{"compound": "orthorhombic VNbC", "space_group": "Cmmm, no. 65", "method": "r²SCAN-L", "remark": "doubtful: it includes the strain energy of another functional's geometry", "formation energy per atom [eV atom⁻¹]": -0.5}